{"compound": "Zr3NbC2N2", "space_group": "R-3m", "system": "(11-20) surface, 8.1 Å film", "method": "vdW-DF", "work function [eV]": 2.7}
{"compound": "Y5NiAu4", "space_group": "P4/mmm", "system": "(101) surface, 13.8 Å thick layer", "method": "r²SCAN", "work function [eV]": 3.5}
{"compound": "SrAu2Al2", "space_group": "I4/mmm", "system": "(100) surface, 6.5 Å thick layer", "method": "rev-vdW-DF2", "work function [eV]": 3.8}
{"compound": "Ni2Al5", "system": "(001) slab, ≈10 Å thick, Al → In substitution at the outermost Al sites", "method": "LDA", "work function [eV]": 4.7}
{"compound": "Sr4Sb2N", "space_group": "I4/mmm", "system": "(100) surface, 7.5 Å thick layer", "method": "r²SCAN", "work function [eV]": 3.2}
{"compound": "Pd2AuCuSn4", "system": "(10-10) slab, ≈11 Å thick, Sn → Pb substitution at the outermost Sn sites", "method": "optPBE-vdW", "work function [eV]": 4.1}
{"compound": "ordered Sn0.5Ge0.5S0.75Se1.25", "system": "point defect Al_Ge (next to 2 S and 4 Se) in a sheet, 1 out of 4", "method": "rev-vdW-DF2", "remark": "doubtful", "work function [eV]": 6.4}
{"compound": "Zr3IrRh2Zn3", "space_group": "P-62m", "system": "(10-10) surface, 6.3 Å film", "method": "r²SCAN", "work function [eV]": 3.8}
{"compound": "YCu2Si2", "space_group": "I4/mmm", "system": "(100) surface, 3.9 Å film", "method": "LDA", "work function [eV]": 4.3}
{"compound": "LaCo2Ga5", "space_group": "Immm", "system": "(100) surface, 9.9 Å thick layer", "method": "HSE06", "work function [eV]": 4.3}
{"compound": "WPt2Ni", "space_group": "I4/mmm", "system": "(100) surface, 5.7 Å thick layer", "method": "MGGAC", "work function [eV]": 5.3}
{"compound": "Ni2AgIn2", "space_group": "P-3m1", "system": "(10-10) surface, 11.2 Å thick layer", "method": "HISS", "work function [eV]": 4.2}
{"compound": "WCoGe", "space_group": "P-62m", "system": "(10-10) surface, 15.6 Å thick layer", "method": "PBEsol", "work function [eV]": 4.5}
{"compound": "CaRuCoSi2", "space_group": "I-4m2", "system": "(100) surface, 12.0 Å thick layer", "method": "MS-B86bl", "work function [eV]": 4.0}
{"compound": "Co2PdNi", "space_group": "I-4m2", "system": "(100) surface, 3.6 Å thick layer", "method": "BLYP", "work function [eV]": 4.3}
{"compound": "Ta4NbGe3", "space_group": "I4/mcm", "system": "(001) surface, 11.4 Å film", "method": "PBEsol", "work function [eV]": 4.3}
{"compound": "Ru3PtGeSi3", "system": "(110) slab, ≈11 Å thick, Si → V substitution at the outermost Si sites", "method": "r²SCAN", "remark": "doubtful", "work function [eV]": 4.8}
{"compound": "Cs2TcBr6", "space_group": "Fm-3m", "system": "(110) surface, 11.1 Å thick layer", "method": "HSE06", "work function [eV]": 5.8}
{"compound": "Zr3CoSi2", "space_group": "Pnma", "system": "(100) surface, 10.5 Å thick layer", "method": "r²SCAN+rVV10", "work function [eV]": 4.1}
{"compound": "SrRh2Al2", "space_group": "P4/nmm", "system": "(100) surface, 4.3 Å thick layer", "method": "PBEsol", "work function [eV]": 2.8}
{"compound": "Ir8Cu", "space_group": "I4/mmm", "system": "(110) surface, 17.2 Å thick layer", "method": "HSE06", "work function [eV]": 5.7}
{"compound": "NbPd", "system": "(101) slab, approximately 9 Å thick, {111} in cubic notation", "method": "PBEsol", "work function [eV]": 4.7}
{"compound": "Zn3In", "system": "(001) slab, ≈8 Å thick, In → Al substitution at the outermost In sites", "method": "PBEsol", "work function [eV]": 4.2}
{"compound": "NbWS2Te2", "system": "point defect P_S (next to 2 Nb and 1 W) in a sheet, 1 out of 12", "method": "HSE06", "remark": "doubtful: the cells may differ in a second way, such as a distortion that only some of them made, so their differences needn't come from the stated change", "work function [eV]": 5.0}
{"compound": "YGa3Al2", "space_group": "P-3m1", "system": "(11-20) surface, 9.0 Å thick layer", "method": "HSE06", "work function [eV]": 3.9}
{"compound": "Pd2Au2Ag3", "space_group": "C2/m", "system": "(110) surface, 3.7 Å thick layer", "method": "PBEsol", "work function [eV]": 4.8}
{"compound": "Ta2RuN3", "space_group": "P-62m", "system": "(10-10) surface, 17.7 Å thick layer", "method": "r²SCAN+SOC", "work function [eV]": 4.8}
{"compound": "CaAuAs", "space_group": "P-6m2", "system": "(11-20) surface, 6.5 Å film", "method": "PBEsol", "remark": "doubtful", "work function [eV]": 3.8}
{"compound": "SrLa2P", "space_group": "R3m", "system": "(11-20) surface, 8.1 Å thick layer", "method": "HISS", "work function [eV]": 2.6}
{"compound": "Pd3Au4", "space_group": "Immm", "system": "(010) surface, 5.9 Å thick layer", "method": "r²SCAN+SOC", "work function [eV]": 5.1}
{"compound": "Ti3Ta", "space_group": "Imm2", "system": "(100) surface, 7.0 Å thick layer", "method": "SOGGA", "work function [eV]": 3.3}
{"compound": "ZrNiSi", "space_group": "I4/mmm", "system": "(001) surface, 19.4 Å film", "method": "PBEsol", "work function [eV]": 3.1}